DFT results

rev-vdW-DF2 on r²SCAN+rVV10 geometries run on one Fe atom on a perfect, vacancy-free 1H-WS₂ ML sheet (freestanding) (remark: not checked against measurements) finished: energy barrier for passing through the monolayer from the landing site = 2.57 eV
r²SCAN+rVV10 run on one Cr atom on a free-standing 1H-MoTe₂ monolayer with a top-bottom Te vacancy pair at the closest possible separation (remark: not checked against measurements; assumes that the spin changes freely; leaving the opening costs more) finished: energy barrier for passing through the monolayer from the landing site = 0.85 eV
r²SCAN+rVV10 run on single Sc atom on freestanding 1H-MoSe₂ monolayer with one Se vacancy in the top Se layer (remark: not checked against measurements) finished: top-to-bottom penetration barrier (Eb) from the as-landed adsorbed state = 3.83 eV, penetration barrier from below, relative to the landing site = 1.27 eV
rev-vdW-DF2 on r²SCAN+rVV10 geometries run on Pd adatom on free-standing 1L 1H-MoTe₂ with one top-face Te atom exchanged for O (remark: not checked against measurements) finished: top-to-bottom penetration barrier (Eb) from the as-landed adsorbed state = 1.23 eV, penetration barrier from below, relative to the landing site = 1.42 eV
rev-vdW-DF2 on r²SCAN+rVV10 geometries run on one In atom on free-standing graphene with a trivacancy (remark: not checked against measurements; a trap on the path costs more to leave; leaving the opening costs more) finished: energy barrier for passing through the monolayer from the landing site = 0.77 eV
rev-vdW-DF2 on r²SCAN+rVV10 geometries run on one Ir atom on free-standing monolayer 1H-MoS2 with two S vacancies, one in each face and as close as they can be, at 4% biaxial tension (remark: not checked against measurements; leaving the opening costs more) finished: energy barrier for passing through the monolayer from the landing site = 0.39 eV
r²SCAN+rVV10 run on one Pt atom on free-standing pristine graphene, at 4% biaxial tension (remark: not checked against measurements) finished: energy barrier for passing through the monolayer from the landing site = 6.52 eV
RPBE on rev-vdW-DF2 geometries run on one Cu atom on free-standing monolayer 1H-TaS2 with O in place of one S of the upper face (remark: not checked against measurements) finished: top-to-bottom penetration barrier (Eb) from the as-landed adsorbed state = 2.58 eV, penetration barrier from below, relative to the landing site = 3.01 eV
HSE06+rVV10 on r²SCAN+rVV10 geometries run on one K atom on free-standing graphene with a six-atom hole (one ring) whose 6 rim atoms each carry one H (remark: not checked against measurements) finished: energy barrier for passing through the monolayer from the landing site = 2.03 eV
RPBE on r²SCAN+rVV10 geometries run on Sc adatom on free-standing DV-graphene (remark: not checked against measurements; leaving the opening costs more) finished: energy barrier for passing through the monolayer from the landing site = 1.08 eV
r²SCAN+rVV10 run on Nb adatom on free-standing single-layer hexagonal BN with a four-atom vacancy (one N plus its three nearest neighbours) and 6 O-substituted rim atoms (remark: not checked against measurements; the top is a crossing of two electronic states; assumes that the spin changes freely) finished: energy barrier for passing through the monolayer from the landing site = 0.44 eV
HSE06+rVV10 on r²SCAN+rVV10 geometries run on one Zr atom on free-standing monolayer 1H-MoS2 with a vacancy of one Mo and all its six S neighbours (remark: not checked against measurements; the saddle is unconfirmed; may not be converged; the empty opening is metastable; leaving the opening costs more) finished: energy barrier for passing through the monolayer from the landing site = 0.23 eV